When gaseous Si(OtBu)4 is calculated with PBE0-D3(BJ), the electric dipole moment is 0.00 D, the HOMO energy level is -7.63 eV, the calculated HOMO-LUMO energy gap is 7.39 eV, the vibrational zero-point energy is 1333.4 kJ mol⁻¹, the S⦵(298 K) is 717 J/(mol K) and the harmonic wavenumber of the most intense infrared absorption is 1093 cm-1.
When gaseous SiHI (name: iodosilylene) is calculated with ωB97M-V without VV10//ωB97X-D3(BJ), the μ is 1.05 D.
We ran ωB97M-V without VV10//ωB97X-D3(BJ) on gaseous ZnEt(NiPr2) (name: (diisopropylamido)(ethyl)zinc) and found that its μ is 0.25 D.
We ran scalar-relativistic r2SCAN on the O–Au pair (neutral atoms, isolated) (lowest state identified, negative values mean the gold end is negative) and found that its dipole moment at a separation of 1.8 Å is 2.93 D.
We ran ωB97X-D3(BJ) on gaseous SiCl3OCH3 and found that its dipole moment μ is 2.01 D.
We ran PBE0-D3(BJ) on gaseous [InCl2I]2 and found that its electric dipole moment is 0.01 D, its HOMO energy level is -8.27 eV, its calculated HOMO-LUMO energy gap is 5.29 eV, its vibrational zero-point energy is 16.8 kJ mol⁻¹, its S⦵(298 K) is 541 J/(mol K) and its harmonic wavenumber of the most intense infrared absorption is 250 cm-1.
When an isolated pair of neutral Rh and W atoms (lowest electronic state found, positive if the W end is positive) is calculated with scalar-relativistic r2SCAN, the dipole moment at a separation of 0.4 Å is -0.21 D, the dipole moment at a separation of 0.45 Å is 0.51 D, the dipole moment at a separation of 0.5 Å is 0.71 D, the dipole moment at a separation of 0.6 Å is 0.37 D, the dipole moment at a separation of 0.7 Å is 0.08 D and the dipole moment at a separation of 0.8 Å is 1.20 D.
When the B–Kr pair (neutral atoms, isolated) (lowest state identified, negative values mean the krypton end is negative) is calculated with scalar-relativistic r2SCAN, the dipole moment at a separation of 0.125 Å is 0.44 D, the dipole moment at a separation of 0.15 Å is 0.26 D, the dipole moment at a separation of 0.2 Å is 0.06 D, the dipole moment at a separation of 0.25 Å is 0.06 D, the dipole moment at a separation of 0.3 Å is -0.24 D and the dipole moment at a separation of 0.35 Å is -1.18 D.
When gaseous LuI3 (name: lutetium triiodide) is calculated with ωB97M-V without VV10//ωB97X-D3(BJ), the μ is 0.01 D.
We ran PBE0-D3(BJ) on gaseous cyclo[CH2CHCHCH2CHCHCHCH] and found that its dipole moment μ is 0.06 D, its HOMO energy level is -6.85 eV, its calculated HOMO–LUMO energy gap is 6.46 eV, its E<sub>ZPE</sub> is 411.5 kJ mol⁻¹ and its standard absolute entropy, 298 K is 342 J/(mol K).
We ran scalar-relativistic r2SCAN on the K–Rb pair (neutral atoms, isolated) (lowest state identified, negative values mean the rubidium end is negative) and found that its dipole moment at a separation of 0.6 Å is -0.05 D, its dipole moment at a separation of 0.7 Å is 0.20 D, its dipole moment at a separation of 0.8 Å is 0.20 D, its dipole moment at a separation of 0.9 Å is 0.25 D, its dipole moment at a separation of 1 Å is 0.80 D and its dipole moment at a separation of 1.1 Å is 0.79 D.
When gaseous [CoBr2]2 is calculated with PBE0-D3(BJ) (remark: a ground state's spin is unsure), the electric dipole moment is 0.01 D, the HOMO energy level is -8.32 eV, the calculated HOMO-LUMO energy gap is 4.80 eV, the vibrational zero-point energy is 10.2 kJ mol⁻¹, the S⦵(298 K) is 464 J/(mol K) and the harmonic wavenumber of the most intense infrared absorption is 337 cm-1.
When the In–Te pair (neutral atoms, isolated) (lowest state identified, negative values mean the tellurium end is negative) is calculated with scalar-relativistic r2SCAN, the dipole moment at a separation of 1.4 Å is 0.15 D, the dipole moment at a separation of 1.5 Å is -0.11 D, the dipole moment at a separation of 1.6 Å is -0.38 D, the dipole moment at a separation of 1.8 Å is -0.94 D, the dipole moment at a separation of 2 Å is -1.54 D and the dipole moment at a separation of 2.2 Å is -2.17 D.
We ran ωB97M-V without VV10//ωB97X-D3(BJ) on gaseous InMe(NEtMe) (name: (ethylmethylamido)(methyl)indium) and found that its μ is 0.29 D.
We ran scalar-relativistic r2SCAN on the Sc–Nb pair (neutral atoms, isolated) (lowest state identified, negative values mean the niobium end is negative) and found that its dipole moment at a separation of 2 Å is -1.85 D.
When gaseous Sc(OEt)3 is calculated with PBE0-D3(BJ), the electric dipole moment is 0.18 D, the HOMO energy level is -7.16 eV, the calculated HOMO-LUMO energy gap is 5.85 eV, the vibrational zero-point energy is 549.8 kJ mol⁻¹, the S⦵(298 K) is 547 J/(mol K) and the harmonic wavenumber of the most intense infrared absorption is 1206 cm-1.